DFT results

a (110)-oriented tetragonal Ti3NbRu4 surface (space group P4/mmm) (d_slab = 8.7 Å) was studied in DFT-HSE06 (remark: doubtful: it includes the strain energy of another functional's geometry), where its specific surface energy equals 2.74 J/m².
Within DFT-r2SCAN, Ti2VSi2 (space group P4/mbm) is found to have an average DOS within approximately ±0.4 eV of the Fermi level of 0.567 states/eV per atom.
Within DFT-r2SCAN, orthorhombic Cs4CuAg3O4 (space group Fmm2) is found to have an E_f of -0.92 eV/atom.
Within DFT-PBEsol, a neutral aluminum-on-hafnium antisite (Al(Hf)) in tetragonal HfAlC2 (space group P4/mmm) (32-atom host supercell, chemical potentials taken from the elemental phases) is found to have a ΔEf of 2.67 eV.
Within DFT-r2SCAN, cubic Hf2FeCu (space group Fm-3m) is found to have a mean atomic volume of 16.2 Å3/atom.
A neutral Cu vacancy in YScCu (space group P4/nmm) (24-atom cell) was studied in DFT-r2SCAN, where its average DOS within approximately ±0.4 eV of the Fermi level equals 1.064 states/eV per atom.
Within HSE12, the (101) surface of Ag4Cu (space group I4/m) (10.0 Å film) (remark: doubtful: it includes the strain energy of another functional's geometry) is found to have a specific surface energy of 1.01 J/m².
MgLaSn (space group P4/nmm) was studied in MACE-MPA-0 (machine-learned potential), where its mean atomic volume equals 28.4 Å3/atom.
Within optB86b-vdW, the (101) surface of Ir3Ga2Al (space group P4/mmm) (8.6 Å film) is found to have a calculated VBM–CBM gap of 0.00 eV.
Within BEEF-vdW, trigonal TaPt4Se7Te3 (space group P3m1) is found to have an average DOS within approximately ±0.4 eV of the Fermi level of 0.353 states/eV per atom.
A neutral hydrogen vacancy defect (Vac(H)) (site 2 of 2) in tetragonal Cs2PdH4 (space group P42/mnm) (simulation box of 28 atoms) was studied in DFT-PBEsol, where its calculated largest energy gap near the Fermi level equals 1.363 eV and its calculated E_gap (HOMO-LUMO) equals 0.507 eV.
orthorhombic YScGa (space group Pnma) was studied in DFT (LDA), where its average DOS within approximately ±0.4 eV of the Fermi level equals 1.044 states/eV per atom.
Within r2SCAN+SOC, the (010) surface of HfTi2N2 (space group Immm) (6.1 Å film) is found to have an average DOS within approximately ±0.2 eV of the Fermi level of 0.461 states/eV per atom.
A neutral Mg vacancy (next to 6 La, 6 Mg and 2 Sr) in SrMg6La5 (space group C2/m) (24-atom cell) was studied in r2SCAN+SOC, where its average DOS within approximately ±0.4 eV of the Fermi level equals 1.055 states/eV per atom.
Within vdW-DF, a (110)-oriented cubic MgLaCuZn surface (space group F-43m) (d_slab = 7.3 Å) is found to have an E_vac − EF of 2.59 eV.
A two-dimensional crystal of monoclinic ordered ZrSe1.5Te0.5 (space group Cm) (1L) was studied in HSE06+D3, where its CBM depth below vacuum equals 4.96 eV.